Computed values

* Ir (iridium) (Fm-3m, No. 225), (111)[11-2] shear with a fixed superimposed hydrostatic pressure of 4 GPa, other stresses relaxed to their hydrostatic values, stress and strain in excess of the hydrostatic preload: r²SCAN (remark: not checked against measurements; approximate; only a few wavevectors were tested) true stress at the onset of the first instability (soft phonon mode) 19.1 GPa, engineering shear strain at the onset of instability 11.1 %